1. HfGa2 (space group No. 141), (001) surface, 12.6 Å film: vdW-DF-C09 workfunction 3.86 eV
2. δ-titanium nitride, (001) surface, 6.3 Å film: GGA-PBE workfunction 2.72 eV; vs measured: TiN (Fm-3m): work function 3.74 eV
3. antimony, (0001) film, about 15 Å thick, with As for the outermost Sb: GGA-PBEsol workfunction 4.90 eV
4. alpha-iron, (111) surface, 6.4 Å film: RPBE workfunction 3.90 eV; vs measured: work function 4.81 eV (bcc, single crystal, (111) face, photoemission)
5. VMo2GeSi5 (space group Cm), (010) surface, 9.0 Å film: LDA (remark: doubtful) workfunction 4.43 eV
6. Ni3Cd2Sn2 (space group No. 12), (110) surface, 11.6 Å film: GGA-PBE workfunction 4.32 eV
7. FeTi2S4 (space group No. 12), (001) surface, 15.0 Å film: GGA-PBEsol (remark: doubtful) workfunction 5.00 eV
8. TiNbC2 (space group No. 166), (10-10) surface, 3.6 Å film: GGA-PBE workfunction 3.60 eV
9. AuBiAsCl (space group No. 160), sheet, 1 layer: vdW-DF-C09 (remark: doubtful) workfunction 5.18 eV
10. beta-AgMgSb, (100) surface, 11.1 Å film: PBE+D3 workfunction 4.12 eV
11. hcp palladium, (10-10) surface, 14.1 Å film: GGA-PBEsol workfunction 5.34 eV; vs measured: Pd (Fm-3m): work function 5.12 eV (given as chemical potential of solid metal)
12. InGa (space group Pm-3m), (110) surface, 7.5 Å film: LDA workfunction 4.28 eV
13. CsRb (space group No. 221), (110) surface, 20.3 Å film: GGA-PBEsol workfunction 2.17 eV
14. MoPtS3Se (space group No. 6), sheet, 3 layers: optB88-vdW (remark: doubtful) workfunction 5.58 eV
15. PtNiGe2 (space group Pmn21), (100) surface, 7.2 Å film: WC workfunction 4.74 eV
16. NiAl2 (space group No. 71), (001) surface, 8.0 Å film: LDA workfunction 4.07 eV
17. GeSb2Se2Te2 (space group No. 166), (10-11) surface, 3.5 Å film: r²SCAN workfunction 4.87 eV
18. Au3CuSn4 (space group No. 12), (100) surface, 5.4 Å film: LDA workfunction 4.44 eV
19. Heusler Ni2MnSn (space group Fm-3m), (110) surface, 8.6 Å film: GGA-PBE workfunction 4.41 eV
20. ilmenite nickel(II) titanate, (0001) surface, 18.1 Å film: GGA-PBEsol (remark: not the ground state) workfunction 6.74 eV
21. Zr2Zn (space group No. 139), (100) surface, 8.2 Å film: r²SCAN workfunction 3.43 eV
22. Y2BNBr2, O substituting for N in a sheet, 1 in 4: vdW-DF-cx workfunction 4.38 eV
23. carbon, N_C in a sheet, 1 in 32: LDA (remark: doubtful) workfunction 3.55 eV
24. TiTa (space group Cmmm), (010) surface, 11.5 Å film: RPBE workfunction 3.96 eV
25. HfTi2N3 (space group No. 139), (110) surface, 6.5 Å film: WC workfunction 2.49 eV
26. ZrSnS2Se2, Cl_Se in a sheet, 25% Cl: GGA-PBEsol (remark: doubtful: the k-mesh, or the interpolation on it, may be too coarse) workfunction 5.45 eV
27. PtSn2, (111) film, about 11 Å thick, with Ag for the outermost Sn: GGA-PBE workfunction 4.32 eV
28. gallium telluride, neutral Ga_Te in a sheet, 36-atom cell: GGA-PBE (remark: doubtful) workfunction 4.67 eV
29. RuCo2, (100) film, about 9 Å thick ({10-12} on the underlying hexagonal axes), with Ir for the outermost Co: LDA workfunction 5.17 eV
30. NbNiAl2 (space group No. 119), (100) surface, 3.8 Å film: GGA-PBEsol workfunction 3.98 eV
31. AgZn2 (space group No. 194), (10-10) surface, 8.8 Å film: r²SCAN workfunction 4.27 eV
32. CuAl5 (space group No. 10), (001) surface, 6.7 Å film: PW91 workfunction 3.89 eV